Calculated properties

PBEsol+U predicts that a Se substitutional on S (SeS) in Np4SO3 [No. 221] (1 in 4) (remark: doubtful) has a density of states within about 0.4 eV of the Fermi level of 0.448 states/eV per atom and a spin polarisation near the Fermi level of 16.87 %.
LDA predicts that intermetallic Ni5Cu3In4 [No. 10] has a density of states within about 0.4 eV of the Fermi level of 0.514 states/eV per atom.
r2SCAN gives Sc4ZrO (scandium zirconium oxide) [No. 2] a density of states within about 0.4 eV of the Fermi level of 1.059 states/eV per atom.
r2SCAN+D3(BJ) predicts that a Re substitutional on W (ReW) (next to 1 S and 5 Se) in TaW3S3Se5 [No. 1] (1 in 6) has a density of states within about 0.4 eV of the Fermi level of 0.276 states/eV per atom.
optB88-vdW predicts that C substituting for N (site 3 of 4) in Hf6TiN7 [I4/mmm] (14.3% C) has a density of states within about 0.4 eV of the Fermi level of 0.327 states/eV per atom.
v2-sregTM predicts that neutral H in an interstitial position (H_i) in padmaite (PdBiSe) (24-atom cell) has a density of states within about 0.4 eV of the Fermi level of 0.390 states/eV per atom.
mBEEF gives CaCd2SbBr3 [P4/mmm] a density of states within about 0.4 eV of the Fermi level of 0.270 states/eV per atom.
r2SCAN predicts that a neutral N vacancy (VN) (site 1 of 4) in ordered Hf0.875Zr0.125N [No. 2] (32-atom cell) has a density of states within about 0.4 eV of the Fermi level of 0.302 states/eV per atom.
r2SCAN predicts that NbMoS2Se2 [P-1] has a density of states within about 0.4 eV of the Fermi level of 0.516 states/eV per atom.
PBEsol gives a Ta substitutional on Cu (TaCu) in theta-Al2Cu (6.25% Ta) a density of states within about 0.4 eV of the Fermi level of 0.364 states/eV per atom.
r2SCAN predicts that MnFeSi2 [P21] has a density of states within about 0.4 eV of the Fermi level of 0.511 states/eV per atom, a spin polarisation near the Fermi level of -55.10 % and a largest spin moment on one atom of 2.050 μB.
HSE06 gives intermetallic Ti3Pt2NiAl3 [No. 189] a density of states within about 0.4 eV of the Fermi level of 0.384 states/eV per atom, a shear modulus (Hill average) of 79.56 GPa, a Young's modulus (Hill average) of 206.8 GPa, an elastic constant C11 of 291.2 GPa, an elastic constant C12 of 111.5 GPa and an elastic constant C13 of 140.8 GPa.
r2SCAN gives Ta2W2MoN5 (tantalum tungsten molybdenum nitride) [No. 187] a density of states within about 0.4 eV of the Fermi level of 0.371 states/eV per atom.
r2SCAN predicts that YCu3P2 (yttrium copper phosphide) [No. 12] has a density of states within about 0.4 eV of the Fermi level of 0.225 states/eV per atom.
OFR2 predicts that Si substituting for Al in AlTaC2 [P3m1] (1 in 9) has a density of states within about 0.4 eV of the Fermi level of 0.089 states/eV per atom.
HSE12 predicts that O substituting for N in La2ZnN2 [I4/mmm] (1 in 10) (remark: doubtful: the cells may differ in a second way, such as a distortion that only some of them made, so their differences needn't come from the stated change) has a density of states within about 0.4 eV of the Fermi level of 0.186 states/eV per atom.